{"compound": "Al2 Cu4 Pd1", "space_group": "I4/mmm, No. 139", "method": "DFT (r2SCAN)", "field gradient Vzz (Pd) [×10²¹ V/m²]": -0.47, "field gradient's asymmetry (Pd)": 0.26, "quadrupole coupling size (Pd) [MHz]": 7.50, "highest NQR line (Pd) [MHz]": 2.22, "field gradient Vzz (Al) [×10²¹ V/m²]": -0.39, "field gradient's asymmetry (Al)": 0.08}
{"compound": "Ir1 Ni2 Te6", "space_group": "P-31m, No. 162", "method": "r²SCAN+rVV10", "field gradient Vzz (Ni) [×10²¹ V/m²]": 1.42, "field gradient's asymmetry (Ni)": 0.00, "quadrupole coupling size (Ni) [MHz]": 5.55, "highest NQR line (Ni) [MHz]": 2.77, "field gradient Vzz (Te) [×10²¹ V/m²]": 11.7, "field gradient's asymmetry (Te)": 0.22}
{"compound": "HfZr2Co2Pd2As4", "space_group": "Pm", "method": "DFT (r2SCAN)", "field gradient Vzz (Hf) [×10²¹ V/m²]": 15.1, "field gradient's asymmetry (Hf)": 0.78, "quadrupole coupling size (Hf) [MHz]": 1230, "highest NQR line (Hf) [MHz]": 246}
{"compound": "C₁₇H₁₅ClO₅", "space_group": "P-1, No. 2", "method": "r²SCAN+rVV10", "field gradient Vzz (Cl) [×10²¹ V/m²]": 34.3, "field gradient's asymmetry (Cl)": 0.18, "quadrupole coupling size (Cl) [MHz]": 67.8, "highest NQR line (Cl) [MHz]": 34.1}
{"compound": "Ba2 Bi4 Mg1 Zn1", "space_group": "I-4m2, No. 119", "method": "r²SCAN+rVV10", "field gradient Vzz (Ba) [×10²¹ V/m²]": -0.91, "field gradient's asymmetry (Ba)": 0.58, "quadrupole coupling size (Ba) [MHz]": 5.21, "highest NQR line (Ba) [MHz]": 2.75, "field gradient Vzz (Mg) [×10²¹ V/m²]": -0.36, "field gradient's asymmetry (Mg)": 0.00}
{"compound": "Ra2PaTiO6", "space_group": "Fm-3m", "method": "DFT (r2SCAN)", "field gradient Vzz (O) [×10²¹ V/m²]": -0.62, "field gradient's asymmetry (O)": 0.13, "quadrupole coupling size (O) [MHz]": 0.386, "highest NQR line (O) [MHz]": 0.115}
{"compound": "CaMg3Pd4", "space_group": "P4/mmm", "method": "DFT (r2SCAN)", "field gradient Vzz (Ca) [×10²¹ V/m²]": -0.01, "field gradient Vzz (Pd) [×10²¹ V/m²]": -3.63, "field gradient's asymmetry (Pd)": 0.53, "quadrupole coupling size (Pd) [MHz]": 58.0, "highest NQR line (Pd) [MHz]": 16.6}
{"compound": "Hf2 K3 Na1 O6", "space_group": "C2/m, No. 12", "method": "DFT (r2SCAN)", "field gradient Vzz (Na) [×10²¹ V/m²]": 0.95, "field gradient's asymmetry (Na)": 0.23, "quadrupole coupling size (Na) [MHz]": 2.39, "highest NQR line (Na) [MHz]": 1.20, "field gradient Vzz (Hf) [×10²¹ V/m²]": 9.79, "field gradient's asymmetry (Hf)": 0.07}